DFT results

## LiHg2AlSe4 in I-4, no. 82, neutral Al_i defect, 40-atom simulation cell, with respect to the elemental phases
optB88-vdW results
remark: doubtful: it includes the strain energy of another functional's geometry
E_form: 1.70 eV

## Zn3Al2S5Se in R3, no. 146, neutral Se_S defect (site 1 of 3), 33-atom simulation cell, with respect to the elemental phases
AM05 results
remark: doubtful: it includes the strain energy of another functional's geometry
E_form: 0.43 eV

## Fe3Al4 in C2/m, no. 12, neutral v_Fe defect (next to 8 Al and 4 Fe), supercell size: 42 atoms, chemical potential limit: Al-rich
MACE-MPA-0 (machine-learned potential) results
E_form: 1.17 eV

## TlSe-type In0.5Ga0.5Se, neutral v_Ga defect, 32-atom simulation cell, with respect to the elemental phases
r2SCAN results
E_form: 3.33 eV

## Sr4HfO6 in R-3c, neutral Sr vacancy (6-fold site), 44-atom cell, from the pure elements
AM05 results
remark: doubtful: it includes the strain energy of another functional's geometry
E_form: 6.35 eV

## Ti7Al6 in R-3m, neutral Ti vacancy (14-fold site), 52-atom cell, Ti-rich
r2SCAN+D3(BJ)-ATM results
E_form: 2.36 eV

## ZrNiSi in Pnma, no. 62, neutral Zr_Ni defect, 24-atom simulation cell, with respect to the elemental phases
r2SCAN+rVV10 results
E_form: 2.66 eV

## ordered Mg0.625Zn0.375O in P2/m, no. 10, neutral v_O defect (site 2 of 4), 32-atom simulation cell, with respect to the elemental phases
r2SCAN results
E_form: 5.77 eV

## YAgS2 in P-421m, no. 113, neutral v_S defect, 32-atom simulation cell, with respect to the elemental phases
HSE06 results
remark: doubtful: it includes the strain energy of another functional's geometry
E_form: 3.22 eV

## Ba3Bi4O12 in Im-3, no. 204, neutral O_i defect, 38-atom simulation cell, with respect to the elemental phases
MACE-MPA-0 (machine-learned potential) results
E_form: 0.72 eV

## LaCuGa in P31m, no. 157, neutral v_Cu defect (next to 3 Ga and 6 La), 27-atom simulation cell, with respect to the elemental phases
PBEsol results
E_form: 0.29 eV

## Ba2Pt3PdGe4 in P-4m2, no. 115, neutral v_Ge defect (site 3 of 3), 30-atom simulation cell, with respect to the elemental phases
HSE06 results
remark: doubtful: it includes the strain energy of another functional's geometry
E_form: 0.98 eV

## Mg2ZnBN3 in P63/mmc, no. 194, neutral v_B defect, 42-atom simulation cell, with respect to the elemental phases
LDA results
remark: doubtful: it includes the strain energy of another functional's geometry
E_form: 5.58 eV

## MoPt3Ni3 in P63/m, no. 176, neutral v_Ni defect, 28-atom simulation cell, with respect to the elemental phases
HSE06 results
remark: doubtful: it includes the strain energy of another functional's geometry
E_form: 1.23 eV

## ordered Sn0.4375Ge0.375Si0.1875 in Pm, no. 6, neutral Sn_Si defect (site 1 of 3), 32-atom simulation cell, with respect to the elemental phases
BEEF-vdW results
remark: doubtful: it includes the strain energy of another functional's geometry
E_form: 0.13 eV

## BiGaSe3 in P-1, no. 2, neutral v_Se defect (next to 3 Bi), 30-atom simulation cell, with respect to the elemental phases
SevenNet-0+D3(BJ) (machine-learned potential) results
E_form: 1.07 eV